First-principles data

Compound & Space group & Functional & Average volume per atom [Å3/atom] \\
\hline
tungsten technetium silicide (W$_{42}$Tc$_{6}$Si$_{11}$) & Pmm2 & DFT-r2SCAN & 15.2 \\
Lu2MgHfO6 & P21/c & DFT-r2SCAN & 11.8 \\
Cs$_{2}$AgVTeS$_{3}$ & Cc & DFT-r2SCAN & 34.1 \\
LiYMg$_{7}$Zn$_{15}$N$_{16}$ & P3m1 & r2SCANh & 10.9 \\
BaAu$_{2}$SiSe$_{4}$ & I222 & r2SCAN+rVV10 & 27.0 \\
KBa$_{3}$Sb$_{2}$BO$_{3}$ & P$\bar{6}$m2 & DFT-HSE06 & 27.1 \\
zirconium niobium carbide (ZrNbC$_{2}$) & Fd$\bar{3}$m & DFT-r2SCAN & 12.1 \\
Rb$_{3}$BO$_{3}$ & Cmcm & DFT-r2SCAN & 22.5 \\